Calculated properties

We ran PBEsol on SrAgSi3 (space group I4mm) (+2.4% biaxial strain in the (110) plane, other dimensions held) (remark: without LO-TO splitting) and found that its ω_max(Γ) is 331 cm^-1. When AsTeCl (space group C2/m) is calculated with rVV10, the atomic volume is 28 Å^3/atom.